| Crystal | Case | Method | Remark | O K-edge absorption intensity at the top of peak 1 of 3 (as a cross section) [Mb] | O K-edge XAS intensity at the top of peak 2 of 3 (as a cross section) [Mb] | O K-edge absorption cross section at the 3rd of 3 peaks [Mb] |
|---|---|---|---|---|---|---|
| melt-quenched amorphous InGaZnO4 (quench rate 270 K/ps) | O atom (neighbours Ga at 1.77 Å (which has 4 O), Ga at 1.86 Å (4 O), In at 2.10 Å (5 O); 3.3 Å from the defect) at an O vacancy (charge +2; the missing O was bonded to 1 In and 2 Ga; nearest metals Ga at 2.1 Å, In at 2.2 Å, Ga at 2.4 Å, Zn at 3.0 Å and Ga at 3.0 Å), 1 eV broadening applied, energy calibrant: measured ZnO peak | r²SCAN with half a core hole | not checked against measurements; a learned potential made the glass; includes a lasting rearrangement of the glass | 1.10 | 1.08 | 0.45 |